Simulation summary

When La8As3SeS4 (No. 166) is calculated with r²SCAN+rVV10, the interband ε_2 at 3 eV is 4.9 and the interband ε_2 at 5 eV is 5.8. We ran r2SCAN meta-GGA on Sc4RuCu2Zn (No. 166) and found that its interband ε_2 at 0.5 eV is 93, its interband ε_2 at 0.75 eV is 35, its interband ε_2 at 1 eV is 16, its interband ε_2 at 1.25 eV is 8.9, its interband ε_2 at 1.5 eV is 8.2 and its interband ε_2 at 2 eV is 12. We ran r2SCAN meta-GGA on Y3ScZn2 (No. 123) and found that its interband ε_2 at 3 eV is 12 and its interband ε_2 at 5 eV is 5.0. We ran r2SCAN meta-GGA on NbCoRuGa (No. 216) and found that its interband ε_2 at 0.5 eV is 33, its interband ε_2 at 0.75 eV is 19, its interband ε_2 at 1 eV is 14, its interband ε_2 at 1.25 eV is 21, its interband ε_2 at 1.5 eV is 22 and its interband ε_2 at 2 eV is 16. When TiIrP (No. 62) is calculated with r2SCAN meta-GGA, the interband ε_2 at 0.5 eV is 44, the interband ε_2 at 0.75 eV is 23, the interband ε_2 at 1 eV is 23, the interband ε_2 at 1.25 eV is 29, the interband ε_2 at 1.5 eV is 36 and the interband ε_2 at 2 eV is 26. We ran r²SCAN+rVV10 on AgHf4Te8 (No. 216) and found that its interband ε_2 at 3 eV is 5.6 and its interband ε_2 at 5 eV is 9.0. When ZrRhIrCu (No. 47) is calculated with r2SCAN meta-GGA, the interband ε_2 at 0.5 eV is 40, the interband ε_2 at 0.75 eV is 29, the interband ε_2 at 1 eV is 24, the interband ε_2 at 1.25 eV is 17, the interband ε_2 at 1.5 eV is 18 and the interband ε_2 at 2 eV is 36. When TbTl (No. 221) is calculated with r2SCAN meta-GGA, the interband ε_2 at 3 eV is 10 and the interband ε_2 at 5 eV is 8.9. When Hf3Ru3SiP2 (P-62m) is calculated with r2SCAN meta-GGA, the interband ε_2 at 3 eV is 19 and the interband ε_2 at 5 eV is 11. We ran r2SCAN meta-GGA on LaMg4Ni (No. 51) and found that its interband ε_2 at 3 eV is 9.0 and its interband ε_2 at 5 eV is 3.7. We ran r2SCAN meta-GGA on Ir3InGa2 (No. 123) and found that its interband ε_2 at 3 eV is 12 and its interband ε_2 at 5 eV is 7.6. We ran r2SCAN meta-GGA on La2Zn5Ge (No. 63) and found that its interband ε_2 at 3 eV is 14 and its interband ε_2 at 5 eV is 8.3. When Pt2B (No. 225) is calculated with r2SCAN meta-GGA, the interband ε_2 at 3 eV is 13 and the interband ε_2 at 5 eV is 10. When YScPt2Ga4 (Amm2) is calculated with r2SCAN meta-GGA, the interband ε_2 at 0.5 eV is 37, the interband ε_2 at 0.75 eV is 26, the interband ε_2 at 1 eV is 23, the interband ε_2 at 1.25 eV is 19, the interband ε_2 at 1.5 eV is 27 and the interband ε_2 at 2 eV is 22. We ran r2SCAN meta-GGA on Ag2Bi (No. 227) and found that its interband ε_2 at 3 eV is 15 and its interband ε_2 at 5 eV is 4.8. When La3Au2Zn (No. 65) is calculated with r2SCAN meta-GGA, the interband ε_2 at 3 eV is 5.9 and the interband ε_2 at 5 eV is 8.8. When Pd3Ag4Au2 (No. 12) is calculated with r2SCAN meta-GGA, the interband ε_2 at 0.5 eV is 74, the interband ε_2 at 0.75 eV is 33, the interband ε_2 at 1 eV is 25, the interband ε_2 at 1.25 eV is 20, the interband ε_2 at 1.5 eV is 18 and the interband ε_2 at 2 eV is 14. When Hf3Zr3TaN8 (No. 166) is calculated with r2SCAN meta-GGA, the interband ε_2 at 0.5 eV is 72, the interband ε_2 at 0.75 eV is 28, the interband ε_2 at 1 eV is 12, the interband ε_2 at 1.25 eV is 9.8, the interband ε_2 at 1.5 eV is 6.4 and the interband ε_2 at 2 eV is 2.1. When HoPt (No. 62) is calculated with r2SCAN meta-GGA, the interband ε_2 at 0.5 eV is 39, the interband ε_2 at 0.75 eV is 35, the interband ε_2 at 1 eV is 36, the interband ε_2 at 1.25 eV is 30, the interband ε_2 at 1.5 eV is 20 and the interband ε_2 at 2 eV is 13. We ran r²SCAN+rVV10 on AuSn3Se4 (No. 139) and found that its interband ε_2 at 0.5 eV is 44, its interband ε_2 at 0.75 eV is 17, its interband ε_2 at 1 eV is 11, its interband ε_2 at 1.25 eV is 17, its interband ε_2 at 1.5 eV is 25 and its interband ε_2 at 2 eV is 37. We ran r2SCAN meta-GGA on ScTi4Fe5 (No. 123) and found that its interband ε_2 at 0.5 eV is 9.2, its interband ε_2 at 0.75 eV is 4.4, its interband ε_2 at 1 eV is 11, its interband ε_2 at 1.25 eV is 19, its interband ε_2 at 1.5 eV is 23 and its interband ε_2 at 2 eV is 34. When CaY2Al9 (No. 166) is calculated with r2SCAN meta-GGA, the interband ε_2 at 0.5 eV is 128, the interband ε_2 at 0.75 eV is 76, the interband ε_2 at 1 eV is 55, the interband ε_2 at 1.25 eV is 47, the interband ε_2 at 1.5 eV is 40 and the interband ε_2 at 2 eV is 25. When CaRh2As2 (No. 129) is calculated with r2SCAN meta-GGA, the interband ε_2 at 3 eV is 6.7 and the interband ε_2 at 5 eV is 7.0. We ran r2SCAN meta-GGA on ScCu6Ga4 (No. 187) and found that its interband ε_2 at 3 eV is 13 and its interband ε_2 at 5 eV is 7.0. We ran r2SCAN meta-GGA on Y2PdGa (No. 123) and found that its interband ε_2 at 3 eV is 9.8 and its interband ε_2 at 5 eV is 8.0. We ran r2SCAN meta-GGA on Y2FeRu3 (R-3m) and found that its interband ε_2 at 3 eV is 15 and its interband ε_2 at 5 eV is 7.3. When cerium tetraboride (No. 127) is calculated with r2SCAN meta-GGA, the interband ε_2 at 3 eV is 9.5 and the interband ε_2 at 5 eV is 8.5. When Sc2IrIn8 (No. 123) is calculated with r2SCAN meta-GGA, the interband ε_2 at 3 eV is 14 and the interband ε_2 at 5 eV is 7.8. We ran r2SCAN meta-GGA on Y2Ni4PtGe3 (No. 115) and found that its interband ε_2 at 0.5 eV is 72, its interband ε_2 at 0.75 eV is 40, its interband ε_2 at 1 eV is 29, its interband ε_2 at 1.25 eV is 21, its interband ε_2 at 1.5 eV is 17 and its interband ε_2 at 2 eV is 16. When Ba2CuZn6Al (R-3m) is calculated with r2SCAN meta-GGA, the interband ε_2 at 3 eV is 11 and the interband ε_2 at 5 eV is 4.2. We ran r2SCAN meta-GGA on Fe2IrAl (No. 216) and found that its interband ε_2 at 3 eV is 16 and its interband ε_2 at 5 eV is 8.6. We ran r2SCAN meta-GGA on Ba3Sr2In4 (No. 164) and found that its interband ε_2 at 3 eV is 7.0 and its interband ε_2 at 5 eV is 3.5.